Simulation summary

Compound & Symmetry & Theory & Result \\
\hline
Rb2Ga2Sb2Se & C2/m & r2SCAN+rVV10 & avg. Bader charge (Rb) 0.78 e; avg. Bader charge (Ga) 0.51 e; avg. Bader charge (Sb) -0.74 e; avg. Bader charge (Se) -1.11 e \\
Ba4 S1 & Pm$\bar{3}$m & r2SCAN+rVV10 & avg. Bader charge (Ba) 0.46 e; avg. Bader charge (S) -1.56 e \\
BaMgSiS4 & P21/m & DFT-r2SCAN & avg. Bader charge (Ba) 1.55 e; avg. Bader charge (Mg) 1.70 e; avg. Bader charge (Si) 2.70 e; avg. Bader charge (S) -1.49 e \\
In2 Mg1 Ti5 & Amm2 & DFT-r2SCAN & avg. Bader charge (Mg) 1.48 e; avg. Bader charge (Ti) 0.44 e; avg. Bader charge (In) -1.84 e \\